At the LDA level, the (010) face of GeN4Si2 in P21/m, #11 (film 4.4 angstroms in thickness) shows a calculated E_g (direct) of 0.765 eV.
According to r²SCAN, the (11-20) face of delafossite CuEuO2 (film 3.7 angstroms in thickness) has a magnetic moment per atom of 1.50 Bohr magnetons per atom.